According to DFT (r2SCAN), triclinic LiTcO4 [No. 2] has a net magnetic moment μ of 0.0 μ_B/atom.